Computed values

crystal & space group & case & theory & remark & calculated band gap E$_{g}$ [eV] \\
\hline
orthorhombic Ru$_{2}$InGa$_{4}$Al & Pnnm & - & HSE06 & - & 0.35 \\
triclinic Y$_{3}$Zr$_{9}$Pt$_{9}$Au$_{3}$Sb$_{16}$ & P1 & - & HSE06 & - & 0.91 \\
monoclinic TiSb$_{2}$O$_{5}$ & P2$_{1}$/m & - & HSE06 & - & 4.25 \\
CaSc2Se4 & P2/m & - & r²SCAN+rVV10 & - & 1.01 \\
hexagonal Ba$_{3}$CaTe$_{2}$S$_{3}$ & P6$_{3}$/m & - & HSE06 & - & 0.92 \\
BaSrSi & Pnma & start: r²SCAN & GW (G₀W₀@r²SCAN) & - & 0.37 \\
scacchite (MnCl$_{2}$) & - & - & r²SCAN+U+rVV10 & - & 3.92 \\
triclinic CdZnGe$_{2}$AsP$_{3}$ & P1 & - & HSE06 & - & 1.60 \\
SmHS & P63/mmc & - & r²SCANh & 4f levels left out & 3.00 \\
rhombohedral YAl$_{3}$(BO$_{3}$)$_{3}$(OH)$_{3}$ & R3 & - & r²SCAN+rVV10 & - & 6.26 \\
FeCr(BO3)2 & R-3 & - & r²SCAN+U & - & 1.81 \\
monoclinic AgMgGaSe$_{3}$ & Cm & - & r²SCAN+rVV10 & - & 0.74 \\
monoclinic BiAsO$_{3}$ & P2$_{1}$/c & - & DD-RSH-CAM with spin-orbit coupling & - & 4.32 \\
orthorhombic TaMoNiB$_{2}$ & Imm2 & - & r2SCAN & - & 0.00 \\
monoclinic Ag$_{2}$HgGeSeS$_{3}$ & Cm & - & r2SCAN & - & 0.43 \\
rhombohedral RbCuO & R$\bar{3}$c & - & r²SCAN+U & - & 1.62 \\